Calculated properties

Q: What does r2SCAN give for Mg3SiS4Br2 (Pnma)?
A: The formation energy is -1.43 eV per atom.